Simulation summary

Task: estimate the rev-vdW-DF2 result for W_3 supported on α-cristobalite SiO2(101) with Si-CH3 groups at a coverage of 4.9 nm⁻² (not reacted with the substrate) (remark: the same calculation in r2SCAN+rVV10 missed its lab check; rests on an intact structure that is metastable against reacting with the surface; the flat form isn't level).
Answer: energy of the heaped or upright form less the flat-lying form -0.41 eV

Q: What does optB88-vdW on rev-vdW-DF2 geometries give for an ordered monolayer of the alcohol C12H26O (R-OH → RO* + ½ H2, R = dodecyl) on bare Cu(111) (5.21 molecules per nm², 2 per cell) (remark: not checked against measurements)?
A: The reaction energy per molecule (from the uncoated surface and the gas, negative if favourable) is -1.53 eV.

Q: What does r2SCAN+rVV10 give for the band of the Si-H stretch of SiH bonded to C and two Cl (one mode per cell) at the reacting site after the step SiH2Cl2(g) → SiHCl2* + H* (at the two atoms of one dimer (bare Si and bare C)) on clean 2×1-reconstructed Si(001) surface (2.4 nm² surface cell) (remark: the product may have lower forms)?
A: The mean length of the stretching bonds is 1.480 Å and the Cartesian force constant between the bond's two atoms (along the bond) is 16.8 eV/Å².

Q: What does rev-vdW-DF2 give for solid Sn(C10H18P2) (C10H18P2 has SMILES CC(C)(C)C1=PC(C(C)(C)C)=P1) (molecular crystal, space group C2/c, Z = 2 in the primitive cell)?
A: The mean Sn-P bond length is 2.649 Å, the mean Sn-C bond length is 2.456 Å, the shortest intermolecular P-P contact is 3.63 Å, the shortest intermolecular H-H contact is 2.27 Å, the shortest intermolecular P-H contact is 3.00 Å and the shortest intermolecular Sn-P contact is 3.95 Å.

Q: What does GGA-PBEsol give for orthorhombic Pca2₁ HfO2 ((111) epitaxial film, in-plane biaxial strain +1%) (remark: not checked against measurements)?
A: The lattice constant a is 5.253 Å, the lattice constant b is 5.038 Å and the lattice constant c is 5.057 Å.

Task: estimate the r2SCAN+rVV10//rev-vdW-DF2 result for BH adsorbed on Mo(110) precovered with 8.0 O per nm² (1.12 nm² cell) (remark: the same calculation in rev-vdW-DF2 missed its lab check on clean surfaces).
Answer: formation energy (against BH3(g) and H2(g)) -1.26 eV and change in adsorption energy from the clean surface (positive if weaker) 0.55 eV

Task: estimate the PBE0-D3(BJ)//ωB97X-D3(BJ) result for the gas-phase dissociation GaMe2(NC4H8) → GaMe2 + NC4H8 (ligand: pyrrolidino) (remark: not checked against measurements).
Answer: bond dissociation energy at 0 K 3.21 eV

Task: estimate the r2SCAN+rVV10 result for the ligand transfer F* + Sn(acac)2 → acac* + SnF(acac), which hands acac to a top Al atom (originally bonded to 4 F and 2 O) on non-crystalline AlOF (1.39 nm² supercell) (remark: one site of one small amorphous model; the product has a lower form; the starting site has a lower form).
Answer: zero-point correction to the reaction energy (from the separated reactants to the separated products) -0.01 eV

Q: What does HSE06 on r2SCAN geometries give for an H atom (neighbours Ga at 1.71 Å (which has 4 O), In at 2.00 Å (4 O); nearest O at 2.52 and 2.66 Å) at an O vacancy holding one H (charge +1; as H on metal; the missing O was bonded to 1 In and 2 Ga; nearest metals Ga at 1.8 Å, In at 2.1 Å, Ga at 2.8 Å, Ga at 3.2 Å and Ga at 3.2 Å) in amorphous mixed oxide of indium, gallium and zinc in the atomic proportions 1:3:2 (remark: such values missed their lab check, which had only other elements; a learned potential made the glass)?
A: The quadrupole coupling C_Q of ²H is 0.044 MHz and the field-gradient asymmetry η is 0.62.

Q: What does RPBE//rev-vdW-DF2 give for the reaction Rh(acac)3* + H* → Rh(acac)2* + Hacac* on Rh(111) (Hacac: acetylacetone (enol), acac: acetylacetonate) (remark: this method puts whole depositions too far uphill)?
A: The reaction energy (each species adsorbed separately) is -0.27 eV.

Task: estimate the RPBE//rev-vdW-DF2 result for CH3F adsorbed on Si-terminated MnP-type RhSi(011) (axes b < a < c) (remark: the same calculation in rev-vdW-DF2 missed its lab check).
Answer: adsorption energy (negative if bound) 0.09 eV and formation energy (against CH4(g), HF(g) and H2(g)) 1.30 eV

Task: estimate the r2SCAN+rVV10 result for P21/c-phase HfO2 with 6.25% of the cation sites taken by Gd and 3.12% of the anion sites taken by F (stress-free, Hf30Gd2O62F2 SQS supercell, one configuration).
Answer: effective coordination number of Gd 6.8, mean bond length of Gd 2.271 Å, effective coordination number of Hf 6.7, mean bond length of Hf 2.128 Å, effective coordination number of O 3.4 and mean bond length of O 2.133 Å

Task: estimate the r2SCAN+rVV10 result for Mo(CO)6 adsorbed on a full inhibitor layer of hexafluoroacetylacetone (enol) (bound by Hhfac + NH2* → C5HO2F6* + NH3; 1.7 per nm²), less one molecule per cell, on amorphous Si3N4 film surface with NH2 and NH site densities of 4.3 and 4.3 nm⁻², respectively (surface cell area 1.16 nm²) (remark: not checked against measurements; one patch of a glass that a learned potential made; the slab has a lower form).
Answer: molecular adsorption energy (negative if bound) -0.72 eV

Task: estimate the optB88-vdW//rev-vdW-DF2 result for O–P bond scission of PO* to O* + P* over the Al/Co termination of CoAl(110) (remark: not checked against measurements).
Answer: reaction energy (each species adsorbed separately) -0.62 eV

Task: estimate the ωB97M-V//ωB97X-D3(BJ) result for the reaction TeOF2⁺(g) → TeF2(g) + O⁺(g) (remark: not checked against measurements).
Answer: dissociation energy at 0 K 7.00 eV

Task: estimate the r²SCAN result for a single water molecule incorporated molecularly or as two hydroxyl groups in amorphous indium gallium zinc oxide (In:Ga:Zn = 4:1:1) (at a site beside a void where it rests at charge 0 as two hydroxyls, with O bonded to In at 2.17 Å, In at 2.22 Å, In at 2.26 Å, and O bonded to In at 2.24 Å, In at 2.24 Å) (remark: a learned potential made the glass; not checked against measurements, and a related check on crystals missed; one site in one model; includes a lasting rearrangement of the glass).
Answer: energy as two hydroxyls less that as the whole molecule -0.40 eV